{"formula": "AuAlAsCl", "sg": "R3m", "xc": "GGA-PBE", "reciprocal of the direction-averaged inverse hole effective mass [m₀]": 0.325}
{"formula": "InGa2Al2As5", "sg": "Cm", "case": "+2% biaxial strain in the (001) plane", "xc": "r²SCAN", "reciprocal of the direction-averaged inverse hole effective mass [m₀]": 0.160, "ΔE vs. the undeformed cell [meV/atom]": 7.361, "mean biaxial stress (tension positive) [GPa]": 2.460}
{"formula": "Hf2Si2SO7", "sg": "Cm", "xc": "r²SCAN", "reciprocal of the direction-averaged inverse hole effective mass [m₀]": 1.522}
{"formula": "Zn5S4Se", "sg": "R3m", "xc": "PBE+D4", "reciprocal of the direction-averaged inverse hole effective mass [m₀]": 0.398}
{"formula": "cubic KBH₄", "sg": "F4̄3m", "case": "[110] axis strained uniaxially by -1%", "xc": "r²SCAN", "reciprocal of the direction-averaged inverse hole effective mass [m₀]": 1.562, "ΔE vs. the undeformed cell [meV/atom]": 0.128, "uniaxial stress (tension positive) [GPa]": -0.239}
{"formula": "CsGeI2Br", "sg": "Pmmm", "case": "+1% uniaxial strain along [100]", "xc": "GGA-PBEsol", "reciprocal of the direction-averaged inverse hole effective mass [m₀]": 0.306, "ΔE vs. the undeformed cell [meV/atom]": 0.304, "uniaxial stress (tension positive) [GPa]": 0.272}
{"formula": "KScTi₂O₆", "sg": "Amm2", "xc": "GGA-PBEsol", "reciprocal of the direction-averaged inverse hole effective mass [m₀]": 1.695}
{"formula": "CdZnTe2", "sg": "Cm", "xc": "optB88-vdW", "reciprocal of the direction-averaged inverse hole effective mass [m₀]": 0.188}
{"formula": "BiTaO₄", "sg": "Cmmm", "xc": "GGA-PBEsol", "reciprocal of the direction-averaged inverse hole effective mass [m₀]": 0.392}
{"formula": "Pb₂YNbO₆", "sg": "Fm3̄m", "xc": "r²SCAN", "remark": "doubtful", "reciprocal of the direction-averaged inverse hole effective mass [m₀]": 1.710}
{"formula": "YInGaN₃", "sg": "C2/m", "case": "external pressure of 12 GPa", "xc": "LAK", "reciprocal of the direction-averaged inverse hole effective mass [m₀]": 0.654}
{"formula": "ZrSiO₄", "sg": "P4̄2₁m", "case": "external pressure of 2.5 GPa", "xc": "DFT-LDA", "reciprocal of the direction-averaged inverse hole effective mass [m₀]": 2.171}
{"formula": "Cu4CdCaSn2S8", "sg": "P-42m", "xc": "GGA-PBEsol", "remark": "doubtful: the gap is so narrow that the bands may be inverted", "reciprocal of the direction-averaged inverse hole effective mass [m₀]": 0.162}
{"formula": "YAlO3", "sg": "Imma", "case": "-1.5% uniaxial strain along [100]", "xc": "GGA-PBEsol", "reciprocal of the direction-averaged inverse hole effective mass [m₀]": 0.949, "ΔE vs. the undeformed cell [meV/atom]": 2.602, "uniaxial stress (tension positive) [GPa]": -5.301}
{"formula": "YLuO₃", "sg": "P3m1", "xc": "GGA-PBE", "reciprocal of the direction-averaged inverse hole effective mass [m₀]": 0.899}
{"formula": "CdZn4Se5", "sg": "R3m", "xc": "GGA-PBEsol", "reciprocal of the direction-averaged inverse hole effective mass [m₀]": 0.274}
{"formula": "Ag₃NaS₂", "sg": "Ibam", "xc": "GGA-PBEsol", "reciprocal of the direction-averaged inverse hole effective mass [m₀]": 0.418}
{"formula": "Sc3TaO7", "sg": "C2221", "case": "+1.6% biaxial strain in the (010) plane, other dimensions held", "xc": "GGA-PBEsol", "reciprocal of the direction-averaged inverse hole effective mass [m₀]": 1.531, "ΔE vs. the undeformed cell [meV/atom]": 6.194, "mean biaxial stress (tension positive) [GPa]": 5.628}
{"formula": "BaSrZr₂O₆", "sg": "P4/mmm", "case": "+3.6% biaxial strain in (001), no Poisson relaxation", "xc": "r²SCAN", "remark": "doubtful", "reciprocal of the direction-averaged inverse hole effective mass [m₀]": 1.366}
{"formula": "Sr₂TiSnO₆", "sg": "Pmm2", "case": "external pressure of 2.5 GPa", "xc": "DFT-LDA", "remark": "doubtful", "reciprocal of the direction-averaged inverse hole effective mass [m₀]": 1.074}
{"formula": "TiSiO₄", "sg": "P2", "case": "(001) in-plane biaxial strain of +3.6%", "xc": "GGA-PBE", "remark": "doubtful", "reciprocal of the direction-averaged inverse hole effective mass [m₀]": 2.005}
{"formula": "Y₂SnSiO₇", "sg": "Cm", "xc": "BLYP+U", "remark": "doubtful", "reciprocal of the direction-averaged inverse hole effective mass [m₀]": 3.892}
{"formula": "ScIn3N4", "sg": "Cm", "case": "+1.6% biaxial strain in the (001) plane", "xc": "GGA-PBE", "remark": "doubtful", "reciprocal of the direction-averaged inverse hole effective mass [m₀]": 0.350}
{"formula": "CuScW₂O₈", "sg": "P2", "xc": "GGA-PBEsol", "remark": "doubtful", "reciprocal of the direction-averaged inverse hole effective mass [m₀]": 2.151}